Crystal & Space group & System & Functional & Paramagnetic DFT+DMFT gap [eV] & Maximum persistent local magnetic moment along one axis in the paramagnetic state (DMFT) [μ_B] & Largest instantaneous local magnetic moment along one axis from DMFT [μ_B] \\
\hline
Li2MgFeO4 & C2221, No. 20 & double counting: following, bands: pbesol, kelvin: 600 & PBEsol+DMFT at 600 K, paramagnetic & 0.7 & 3.84 & 3.96 \\